First-principles data

Mo₃SeS₃ (R3̄), metal: Li by r2SCAN+rVV10 → onset voltage of reduction relative to lithium 1.90 V, Q_red (first step, Li uptake) 87 mAh/g